According to r2SCAN meta-GGA, the (11-20) surface of trigonal ScInAl2N4 (P3m1) (8.3 Å film) has a conduction band minimum below the vacuum level of 3.1 eV. According to GGA-PBEsol, Ga2Te5 (I4/m) has an E_f of -0.2 eV atom⁻¹. According to rVV10, As at the S position (site 1 of 4) in trigonal WVS4 (P-3m1) (1 in 24) has a cell parameter a of 3.218 Å, a unit-cell parameter c of 24.50 Å, an average bond length at the dopant site (3 nearest neighbors) of 2.550 Å and a volumetric strain based on volume per atom of 0.379 %. At the EV93 level, a neutral Pr monovacancy in tetragonal PrRu2Ge2 (I4/mmm) (25-atom cell) shows a density of states within about 0.4 eV of the Fermi energy of 1.065 states/eV per atom, a spin polarisation near the Fermi level of 50.85 %, a net spin magnetisation per cell of 8.997 Bohr magnetons and a largest on-site spin moment of 2.011 Bohr magnetons.